DFT results

r2SCAN+rVV10 predicts that P63/mmc BN(0001) on P63/mmc Ti(0001) (remark: an idealized interface; this method failed its lab check) has an inverse interface capacitance 1/C_i (ions relaxed) of -5.9 m²/F and an interface contribution to EOT (relaxed ions) of -2.0 Å. r2SCAN+rVV10 predicts that Pnma CaZrO3(010) on Im-3m Fe(100) (remark: it rests on a soft mode; an idealized interface; this method failed its lab check) has an inverse interface capacitance 1/C_i (ions relaxed) of 0.1 m²/F and an interface contribution to EOT (relaxed ions) of 0.0 Å. r2SCAN+rVV10 gives a film of HfO2(110) [Fm-3m] (distorted by relaxation) on Ag(110) [Fm-3m] (remark: it rests on a soft mode; an idealized interface; this method failed its lab check) an inverse interface capacitance 1/C_i (ions relaxed) of 1.6 m²/F and an interface contribution to EOT (relaxed ions) of 0.6 Å. r2SCAN+rVV10 predicts that a film of ZrSiO4(110) [I41/amd] on RuAl(100) [Pm-3m] (remark: an idealized interface; this method failed its lab check) has an inverse interface capacitance 1/C_i (ions relaxed) of 0.4 m²/F and an interface contribution to EOT (relaxed ions) of 0.2 Å. r2SCAN+rVV10 predicts that a film of AlF3(10-14) [R-3c] on FeCo(110) [Pm-3m] (remark: an idealized interface; this method failed its lab check) has an inverse interface capacitance 1/C_i (ions relaxed) of -4.9 m²/F and an interface contribution to EOT (relaxed ions) of -1.7 Å. r2SCAN+rVV10 gives P-3m1 Mg(OH)2(0001) on Fm-3m Ni(111) (remark: an idealized interface; this method failed its lab check) an inverse interface capacitance 1/C_i (ions relaxed) of -1.3 m²/F and an interface contribution to EOT (relaxed ions) of -0.5 Å. r2SCAN+rVV10 predicts that a film of ZrO2(100) [Pca21] on NiSi(001) [Pnma] (remark: an idealized interface; this method failed its lab check) has an inverse interface capacitance 1/C_i (ions relaxed) of 0.4 m²/F and an interface contribution to EOT (relaxed ions) of 0.2 Å. r2SCAN+rVV10 gives a film of YOF(0001) [R-3m] on HfN(100) [Fm-3m] (remark: an idealized interface; this method failed its lab check) an inverse interface capacitance 1/C_i (ions relaxed) of -0.4 m²/F and an interface contribution to EOT (relaxed ions) of -0.1 Å. r2SCAN+rVV10 predicts that a film of LaAlO3(01-12) [R-3c] on Nb(100) [Im-3m], which rearranged (remark: an idealized interface; this method failed its lab check) has an inverse interface capacitance 1/C_i (ions relaxed) of 0.5 m²/F and an interface contribution to EOT (relaxed ions) of 0.2 Å. r2SCAN+rVV10 predicts that a film of LaOF(100) [P4/nmm] on Ta(110) [Im-3m] (remark: an idealized interface; this method failed its lab check) has an inverse interface capacitance 1/C_i (ions relaxed) of -1.2 m²/F and an interface contribution to EOT (relaxed ions) of -0.4 Å. r2SCAN+rVV10 gives a film of LaOF(101) [P4/nmm] on 1L MoTe2 (remark: an idealized interface; this method failed its lab check) an inverse interface capacitance 1/C_i (ions relaxed) of 6.2 m²/F and an interface contribution to EOT (relaxed ions) of 2.1 Å. r2SCAN+rVV10 predicts that a film of AlN(11-20) [P63mc] on Al(111) [Fm-3m] (remark: an idealized interface; this method failed its lab check) has an inverse interface capacitance 1/C_i (ions relaxed) of -0.2 m²/F and an interface contribution to EOT (relaxed ions) of -0.1 Å. r2SCAN+rVV10 gives a film of SrHfO3(010) [Pnma] on Fe(100) [Im-3m] (remark: an idealized interface; this method failed its lab check) an inverse interface capacitance 1/C_i (ions relaxed) of -1.4 m²/F and an interface contribution to EOT (relaxed ions) of -0.5 Å. r2SCAN+rVV10 predicts that a film of ZrO2(110) [P21/c] on Ti(10-10) [P63/mmc], which rearranged (remark: an idealized interface; this method failed its lab check) has an inverse interface capacitance 1/C_i (ions relaxed) of -0.7 m²/F and an interface contribution to EOT (relaxed ions) of -0.2 Å. r2SCAN+rVV10 gives a film of Lu2O3(110) [Ia-3] on RuAl(110) [Pm-3m] (remark: an idealized interface; this method failed its lab check) an inverse interface capacitance 1/C_i (ions relaxed) of 0.2 m²/F and an interface contribution to EOT (relaxed ions) of 0.1 Å. r2SCAN+rVV10 gives Fd-3m C(100) on Fm-3m Rh(100) (remark: an idealized interface; this method failed its lab check) an inverse interface capacitance 1/C_i (ions relaxed) of -3.2 m²/F and an interface contribution to EOT (relaxed ions) of -1.1 Å.